Simulation summary

With MVS, we obtain for a B₄CO₄(110) slab (No. 82) (t_film = 16.1 Å) an ionization potential of 7.35 eV.
Calculations on a CoCsF₃(112̄0) slab (No. 194) (t_film = 9.3 Å) with r2SCAN+rVV10 yield an ionization potential of 4.13 eV.
Calculations on a SnCdK₂S₄(001) slab (No. 121) (t_film = 16.8 Å) with optB88-vdW yield an ionization potential of 5.89 eV.
With DFT-LDA, we obtain for a SnKF₃(101̄1) slab (No. 148) (t_film = 16.0 Å) an ionization potential of 5.18 eV.
With r2SCAN meta-GGA, we obtain for a sheet of BiSb3Se4Te2 an ionization potential of 5.81 eV.
With r2SCAN+D3(BJ), we obtain for an atomically thin sheet of PtSSe (No. 12) (1 ML) an ionization potential of 6.19 eV.
Calculations on a TlAg₂AsS₄(001) slab (No. 23) (t_film = 12.1 Å) with DFT-LDA yield an ionization potential of 5.35 eV.
With HSE06 hybrid DFT, we obtain for the (010) surface of bowieite (Rh₂S₃) (t_film = 11.9 Å) an ionization potential of 6.10 eV.
Calculations on the (010) surface of CdSnZnO3 (P21/m) (4.4 Å film) with HSE06 hybrid DFT yield an ionization potential of 6.05 eV.
With HSE06+D3, we obtain for an atomically thin sheet of Al₂Mg₂S₃Te₂ (No. 164) (1 ML) an ionization potential of 5.79 eV.
Calculations on the (100) surface of KAg2SbSe4 (I-42m) (7.0 Å film) with DFT (PBEsol) yield an ionization potential of 4.82 eV.
With HSE06 hybrid DFT, we obtain for a PtBaTeO₆(112̄0) slab (No. 149) (t_film = 10.5 Å) (remark: doubtful: the cells may differ in a second way, such as a distortion that only some of them made, so their differences needn't come from the stated change) an ionization potential of 6.56 eV.
With HSE06 hybrid DFT, we obtain for a chalcopyrite SnMgSb₂(110) slab (t_film = 4.6 Å) an ionization potential of 5.49 eV.
With HSE06 hybrid DFT, we obtain for a rutile PbO₂(100) slab (t_film = 5.0 Å) an ionization potential of 8.73 eV.
With HSE12s, we obtain for a Ga₂BN₃(100) slab (No. 44) (t_film = 8.8 Å) an ionization potential of 6.18 eV.
With r2SCAN meta-GGA, we obtain for a (101̄0) thin film of TiTl₂LiCl₆ (thickness: approx. 12 Å, indexing: ordered cell) an ionization potential of 4.64 eV.
With r2SCAN meta-GGA, we obtain for a BiCuS₂(112̄0) slab (No. 166) (t_film = 4.2 Å) an ionization potential of 5.31 eV.
Calculations on the (11-20) surface of Ga3B2P3Sb2 (R3m) (3.8 Å film) with r2SCAN+SOC yield an ionization potential of 5.33 eV.
Calculations on a laurionite-type HPbOI(010) slab (t_film = 6.3 Å) with HSE06 hybrid DFT yield an ionization potential of 5.98 eV.
Calculations on an AlIn₃As₂Sb₂(112̄0) slab (No. 156) (t_film = 4.4 Å) with r2SCAN meta-GGA yield an ionization potential of 5.48 eV.
Calculations on the (100) surface of Al5AsSb4 (Imm2) (4.3 Å film) with r2SCAN+rVV10 yield an ionization potential of 5.50 eV.
With HSEsol, we obtain for a (010) thin film of Al₂Si₂O₇ (~12 Å thick, indexed on the ordered crystal's axes, outermost Al replaced by Ga) an ionization potential of 8.63 eV.
Calculations on a zinc-blende CdSe(110) slab (t_film = 8.6 Å) with DFT-LDA yield an ionization potential of 5.76 eV. In the lab, CdSe (wurtzite, P63mc) shows an ionisation energy of 6.62 eV ((110) face, photothreshold).
With PBE0@PBE, we obtain for an atomically thin sheet of 2H-CdI₂ (thickness of 3 layers) an ionization potential of 7.27 eV.